DFT results

With DFT-HSE06, we obtain for a neutral C vacancy (VC) (site 1 of 4) in SnSi5C4Ge2 [Pmm2, No. 25] (48 atoms per supercell, pure elements as reference) (remark: doubtful: it includes the strain energy of another functional's geometry) an E_form of -0.8 eV.
Calculations on a neutral Bi vacancy (VBi) in Sc6PtBi2 [P31m, No. 157] (27 atoms per supercell, pure elements as reference) with DFT-PBEsol yield an E_form of 3.3 eV.
Calculations on a neutral S vacancy (VS) (site 4 of 4) in Zn7S4Se3 [Cm, No. 8] (28 atoms per supercell, pure elements as reference) with DFT-r2SCAN yield an E_form of 4.1 eV.
With DFT-HSE06, we obtain for a neutral C vacancy (VC) (next to 2 Ta) in Y2Ta2C3 [P-1, No. 2] (35 atoms per supercell, pure elements as reference) (remark: doubtful: it includes the strain energy of another functional's geometry) an E_form of 2.1 eV.
Calculations on neutral interstitial Mg (Mg_i) in Mg2Cd2Zn3S7 [P1, No. 1] (28 atoms per supercell, pure elements as reference) with DFT-HSE06 yield an E_form of 1.8 eV.
With r2SCAN+D3(BJ), we obtain for a neutral O vacancy (VO) (site 2 of 2) in K2SnTeO6 [R3, No. 146] (30 atoms per supercell, pure elements as reference) an E_form of 3.2 eV.
Calculations on a neutral Ba vacancy (VBa) in Ba2Pt6BSb [R-3m, No. 166] (30 atoms per supercell, pure elements as reference) with DFT-r2SCAN yield an E_form of 3.8 eV.
Calculations on a neutral Si vacancy (VSi) (next to 3 Si and 1 Sn) in Sn4GeSi3 [R3m, No. 160] (32 atoms per supercell, pure elements as reference) with DFT-HSE06 (remark: doubtful: it includes the strain energy of another functional's geometry) yield an E_form of -0.3 eV.
With SevenNet-l3i5 (machine-learned potential), we obtain for neutral Se on the Te site (SeTe) (site 4 of 6) in a sheet of Bi5SbSe3Te6 (30 atoms per supercell, pure elements as reference) an E_form of -0.1 eV.
With SevenNet-0+D3(BJ) (machine-learned potential), we obtain for a neutral Ga-on-As antisite (site 1 of 4) in Ga6AlAs7 [C2] (56-atom cell, from the pure elements) an E_form of 1.5 eV.
With optPBE-vdW, we obtain for a neutral Sn-on-Au antisite (site 2 of 3) in Y6Au5Sn [Cmmm] (36-atom cell, from the pure elements) (remark: doubtful: it includes the strain energy of another functional's geometry) an E_form of 0.7 eV.
Calculations on a neutral Cd interstitial in Cd2BiAsO6 [Cmc21] (40-atom cell, from the pure elements) with DFT-r2SCAN yield an E_form of 3.0 eV.
Calculations on neutral Cu on the Ge site (CuGe) in CaCu2GaGe [Imm2, No. 44] (25 atoms per supercell, pure elements as reference) with DFT-HSE06 (remark: doubtful: it includes the strain energy of another functional's geometry) yield an E_form of 1.1 eV.
With DFT-r2SCAN, we obtain for neutral Te on the Cd site (TeCd) (site 7 of 7) in Cd7ZnSe5Te3 [P3m1, No. 156] (48 atoms per supercell, pure elements as reference) an E_form of 2.8 eV.
Calculations on a neutral Br vacancy (VBr) (site 2 of 3) in Rb2CuBr3 [Pnma, No. 62] (48 atoms per supercell, pure elements as reference) with DFT-HSE06 (remark: doubtful: it includes the strain energy of another functional's geometry) yield an E_form of 4.5 eV.
Calculations on a neutral Ga-on-In antisite (site 3 of 4) in In9GaSn2 [P4/mmm] (24-atom cell, from the pure elements) with DFT-PBEsol yield an E_form of 0.1 eV.
Calculations on neutral B on the P site (BP) (site 1 of 7) in Ga4Al2BP7 [R3m, No. 160] (56 atoms per supercell, pure elements as reference) with r2SCAN+D4 (remark: doubtful) yield an E_form of 2.7 eV.
Calculations on a neutral Br vacancy (VBr) (2-fold site) in KBr3 [R-3m, No. 166] (supercell of 32 atoms, under bromine-rich conditions) with DFT-HSE06 (remark: doubtful: it includes the strain energy of another functional's geometry) yield an E_form of 1.6 eV.
Calculations on a neutral P vacancy (VP) (4-fold site) in BaCu2P2 [P4/nmm, No. 129] (30 atoms per supercell, pure elements as reference) with r2SCAN+SOC (remark: doubtful: it includes the strain energy of another functional's geometry) yield an E_form of 0.3 eV.
With PET-MAD-S 1.6 (machine-learned potential), we obtain for a neutral Sn vacancy (VSn) in Ba2Ag4SnGe3 [P-4m2, No. 115] (40 atoms per supercell, pure elements as reference) an E_form of 0.9 eV.
Calculations on a neutral S vacancy (site 7 of 8) in WTiMo2S8 [P3m1] (36-atom cell, from the pure elements) with HSE06+D3(BJ) (remark: doubtful: it includes the strain energy of another functional's geometry) yield an E_form of 3.9 eV.
With DFT-HSE06, we obtain for a neutral Mg vacancy (VMg) in Mg2Cr3GaS8 [R-3m, No. 166] (28 atoms per supercell, pure elements as reference) (remark: not the ground state; doubtful: it includes the strain energy of another functional's geometry) an E_form of 5.3 eV.
With OFR2, we obtain for neutral interstitial In (In_i) in In5AlAs5Sb [P3m1, No. 156] (36 atoms per supercell, pure elements as reference) (remark: doubtful: it includes the strain energy of another functional's geometry) an E_form of 2.0 eV.
With DFT-PBEsol, we obtain for a neutral V vacancy in NiV2O6 [C2/c] (36-atom cell, from the pure elements) (remark: doubtful: the cell isn't fully relaxed) an E_form of 11.4 eV.